First-principles data

| formula | system | method | remark | result |
|---|---|---|---|---|
| Se_S–V_S complex with the vacancy across the layer in free-standing monolayer 2H-MoS2 | - | r²SCAN+rVV10 | a lower bound, as the guest's own compounds aren't counted; not checked against measurements | E_f(q = 0), Mo-rich, μ_Se = μ(solid Se) 0.63 eV; E_f(q = 0), S-rich, μ_Se = μ(solid Se) 3.41 eV |
| amorphous In2O3 | In atom (bonded to 6 O at 2.08 to 2.27 Å), defect-free, quenched sample 5 | r²SCAN with semicore states | such values missed their lab check, which had only other elements; a learned potential made the glass | C_Q (e²qQ/h) of ¹¹⁵In -209 MHz |
| a shorted capacitor of wurtzite Al0.67Sc0.33N (0001) between Ru(0001) electrodes | 8 cation planes thick, ordered alloy with zigzag chains of the rarer cation, hcp Ru strained to fit the film, abrupt single-domain model, with 1/3 N removed for each outermost cation at its top interface, polarized away from the top interface | TASK on r²SCAN+rVV10 geometries | the same calculation in HSE06 missed its lab check | φ_Bn at the interface where P points from the electrode into the film 1.67 eV; Schottky barrier for electrons Φ_Bn (P toward the contact) 2.15 eV; hole Schottky barrier height with polarization pointing away from the interface 2.30 eV; depth of the valence-band maximum below the electrode Fermi level (P toward the interface) 1.82 eV |
| single Br atom inserted into amorphous Ti35Si22N43 | in one cell, at the most stable site, with nearby atoms Ti 2.62, Ti 2.72, Ti 2.74 Å away | r²SCAN | a most stable site has a host atom moved to another place, and a lower one may have been missed; a learned potential made the glass | QTAIM charge on Br -0.71 e; Br partial volume (approx.) -1.0 Å3; Δr_max over all host atoms (found for N) 5.28 Å |
| near-interface N vacancy in SiO2/GaN(1-100) | 4.4 Å into the GaN from interface 1, at a site bonded to 4 Ga, Fermi level at the VBM of GaN, against N2 molecules | HSE | one site in one model; not checked against measurements | formation energy for a defect charge of +3 0.30 eV; formation energy for a defect charge of +2 0.73 eV; formation energy for a defect charge of +1 1.11 eV; formation energy for a defect charge of 0 4.05 eV; formation energy for a defect charge of -1 7.14 eV |
| hydroxylated (0001) slab of wurtzite ZnO (bridging OH: 5.6 nm⁻²) | Ga atom (in C4H12GaN2; bonded to 2 N, and to 2 O of the surface) of the adsorbed product of the step O-H* + Ga(NMe2)3 → O-Ga(NMe2)2* + HNMe2, coverage 0.92 per nm² | PBEsol ΔSCF on r²SCAN+rVV10 geometries | its lab check passed, but had no case like this; the slab has an unscreened polarization field; the slab's own field lowers the top's lines by roughly 0.2 eV against the substrate's; its calibration, in a metal, may not carry over; the product may have lower forms | E_B(Ga 2p3/2) (adsorbate-free surface E_vac = 0, calibrated to one experimental line) 1119.58 eV |
| amorphous In-Ga-Zn oxide (In:Ga:Zn = 1:3:2) | Ga atom (bonded to 4 O; 2.30 Å from the defect) at an O vacancy with one H 3.9 Å away (charge -1; as H on metal; the missing O was bonded to 2 Ga and 1 Zn; the metals nearest to the vacant site are Zn at 1.2 Å, Ga at 1.8 Å, Ga at 2.2 Å, Zn at 3.1 Å and Zn at 3.6 Å) | HSE06 on r²SCAN geometries | such values missed their lab check; a learned potential made the glass; metals trap two of the electrons, and in HSE06 such forms are almost never as stable as charge +1; includes a lasting rearrangement of the glass | C_Q (e²qQ/h) of ⁷¹Ga 14.5 MHz |
| amorphous Ga-Zn oxide (Ga:Zn = 1:5) | O atom (bonded to 4 Zn at 1.80 to 2.25 Å), defect-free, quenched sample 3 | LAK on r²SCAN geometries | such values missed their lab check; a learned potential made the glass; the sign means little, as η is near 1 | ¹⁷O quadrupole coupling constant (C_Q) 2.45 MHz |
| short-circuited Ru(0001)/Pca2_1-Hf0.5Zr0.5O2(111)/Ru(0001) heterostructure | 6 cation planes thick, ordered alloy, hcp Ru strained to fit the film, abrupt single-domain model, polarization counted from cubic fluorite, with Zr in place of all the outermost cations at its top interface, at the bottom electrode | PBEsol on r²SCAN+rVV10 geometries | the same calculation in r2SCAN+rVV10 missed its lab check; includes any change in the interface's bonding | n-type SBH difference between polarization states (away from minus toward the electrode) -0.18 eV |
| Ta self-diffusion along the Σ9 (114)[1-10] symmetric tilt grain boundary in bcc Ta | - | GGA-PBEsol | the same calculation in r2SCAN missed its lab check; may depend on the cell's width | energy required to form a Ta vacancy 1.35 eV; self-interstitial formation energy in Ta 0.95 eV |
| Al(NMe2)3 adsorbed on bare monoclinic ZrO2(-111) | coverage 0.75 per nm², intact | r²SCAN+rVV10 | - | d_min(N_ads-Zr_surf) 2.35 Å; d_min(Al_ads-O_surf) 1.77 Å; largest Δr(Al–N) upon adsorption 0.170 Å; largest Δr(C–N) upon adsorption 0.034 Å |
| amorphous Ga-Zn oxide (Ga:Zn = 1:2) | O atom (bonded to 1 Ga and 2 Zn; to 1 Ga and 3 Zn without the defect; 2.89 Å from the defect) at interstitial H (charge +1; as a hydroxyl; nearest metals Zn at 2.4 Å, Zn at 2.5 Å, Zn at 2.6 Å, Zn at 3.2 Å and Zn at 3.2 Å) | HSE06 on r²SCAN geometries | such values missed their lab check; a learned potential made the glass | ¹⁷O quadrupole coupling constant (C_Q) 5.90 MHz |